{"formula": "S₇SeTa₄", "sg": "R3m", "xc": "r²SCAN", "remark": "doubtful: it includes the strain energy of another functional's geometry", "energy of mixing ΔE_mix (reference states: TaSe₂ and TaS₂, both in space group R3̄m) [meV per atom]": 0.369}